Computed values

Calculations on (Zn, Ti)-codoped w-GaN with Zn on 25% and Ti on 25% of cation sites (stress-free, single Ga₂₄Zn₁₂Ti₁₂N₄₈ special quasirandom structure, collective polarization reversal through the hexagonal-BN-like intermediate) with HSE06 on r2SCAN+rVV10 geometries yield a calculated band gap (at the transition state) of 1.9 eV.
With B2GP-PLYP-D3(BJ)//ωB97X-D3(BJ), we obtain for gaseous Ga(AsH3)⁻ (triplet, anion of: (arsine)gallium) (remark: the singlet is spin-contaminated, so the true gap is probably about twice this) an electronic energy of the singlet relative to the triplet of 0.13 eV.
With DD-PBE0, we obtain for amorphous indium gallium zinc oxide (In:Ga:Zn = 2:1:1 in atomic ratio) with interstitial hydrogen (32 electron-trapping sites sampled, Fermi level at the CBM) (remark: a learned potential made the glass) a share of sites whose stable charge is +1 of 91 % and a share of sites whose stable charge is -1 of 9 %.
Calculations on a neutral Ta atom interacting with a neutral W atom in vacuum (positive sign corresponds to δ+ on W, lowest electronic state obtained) with scalar-relativistic r2SCAN yield a dipole moment (0.45 Å apart) of 0.11 D, a dipole moment (0.5 Å apart) of -0.26 D, a dipole moment (0.6 Å apart) of -1.09 D, a dipole moment (0.7 Å apart) of -4.58 D, a dipole moment (0.8 Å apart) of -1.15 D and a dipole moment (0.9 Å apart) of -0.90 D.
Calculations on a neutral Cu atom interacting with a neutral Lu atom in vacuum (energy: CM frame, scattering: classical, potential: repulsive part, state: lowest found) with scalar-relativistic r2SCAN (remark: not checked against measurements) yield a momentum-transfer cross section (at 100 eV) of 4.06 Å², a momentum-transfer cross section (at 300 eV) of 2.65 Å², a momentum-transfer cross section (at 1000 eV) of 1.55 Å² and a momentum-transfer cross section (at 3000 eV) of 0.874 Å².
Calculations on monoclinic Hf₀.₅Zr₀.₅O₂ of space group P21/c doped with Y (6.25% of cation sites) and Ce (3.12% of cation sites), compensated by vacancies on 1.56% of O sites (zero pressure, one Zr₁₅Hf₁₄Y₂CeO₆₃ SQS) with r2SCAN+rVV10 yield a density of 7.623 g/cm³ and an effective polar phonon frequency of 340 cm-1.
Calculations on the etch step (*O)2SiF2 + SF4(g) → (*O)SiF3 + *OSF3 (SF4 breaking the Si-O back bond; once the site has reacted with 1 HF) on hydroxylated α-cristobalite SiO₂(101) (4.9 OH/nm², single silanols) (1.63 nm² slab model) with rev-vdW-DF2//r2SCAN+rVV10 (remark: r2SCAN+rVV10 missed its lab check on barriers) yield an activation barrier (from the adsorbed state) of 1.22 eV, a transition-state energy (relative to the separated reactants) of 0.74 eV, a reverse barrier of 0.25 eV and an overall barrier (largest rise from any state to a later one) of 1.22 eV.
Calculations on the jump of one matrix silicon atom into an adjacent vacant silicon site in CaSi₂ in R-3m, no. 166 (Si(6c) → Si(6c) jump between equivalent sites, d = 3.87 Å, fractional displacement (0, 1, 0), site with nearest neighbor Si at 2.43 Å) with r²SCAN (remark: not checked against measurements; the jump passes through an intermediate minimum) yield an energy barrier of 1.43 eV.
Calculations on a neutral Ca atom interacting with a neutral Rb atom in vacuum (lowest-lying electronic state obtained) with scalar-relativistic r2SCAN yield an energy of the next electron configuration found above the lowest (1 Å apart) of 0.47 eV, an energy of the next electron configuration found above the lowest (1.2 Å apart) of 0.19 eV, an energy of the next electron configuration found above the lowest (1.3 Å apart) of 0.40 eV, an energy of the next electron configuration found above the lowest (1.4 Å apart) of 0.17 eV, an energy of the next electron configuration found above the lowest (1.5 Å apart) of 0.04 eV and an energy of the next electron configuration found above the lowest (1.6 Å apart) of 0.04 eV.
With r²SCAN, we obtain for wurtzite AlN with Mg on 8.33% of the cation sites and Hf on 8.33% of the cation sites ((0001) film at -1% biaxial strain, one quasi-random Al40Mg4Hf4N48 cell) (remark: not checked against measurements) a longitudinal sound speed along c at open circuit of 9.37 km/s.
With r2SCAN-D4//PBE0-D3(BJ), we obtain for the gas-phase reaction MgCpMe → MgCp + Me (remark: not checked against measurements) a bond dissociation enthalpy at 298 K of 246.2 kJ/mol.
Calculations on an O atom (bonded to 1 Ga and 2 Zn; 3.55 Å from the defect) at interstitial H (charge -1; as a hydroxyl; nearest metals Zn at 2.4 Å, In at 2.5 Å, In at 2.5 Å, In at 2.6 Å and Ga at 2.9 Å) in reduced-density amorphous InGaZnO₄ (ρ = 5.53 g cm⁻³) with HSE06 on r2SCAN geometries (remark: such values missed their lab check; a learned potential made the glass; it may ionize in a larger cell; metals trap two of the electrons, and in HSE06 such forms are almost never as stable as charge +1) yield a quadrupole coupling C_Q of ¹⁷O of 5.63 MHz.